{"formula": "tetragonal Hf2MoRu(110)", "sg": "#123", "case": "4.6 Å thick layer", "xc": "mBEEF", "remark": "doubtful: it includes the strain energy of another functional's geometry", "surface energy [J/m^2]": 2.12}
{"formula": "Rb2Sn2O3", "sg": "R-3m", "case": "neutral O vacancy, 28-atom cell, from the pure elements", "xc": "PBEsol", "ΔE_f [eV]": 4.03}